[HSE] La2ScGaO6 (space group P21/c): E_form = -3.23 eV per atom
[r²SCAN] FeGe (space group Pnma): E_form = 0.06 eV per atom
[r²SCAN+rVV10] Zn3AsP (space group I41/acd): E_form = -0.22 eV per atom
[HSE] PrBO3 (space group C2/c): E_form = -3.15 eV per atom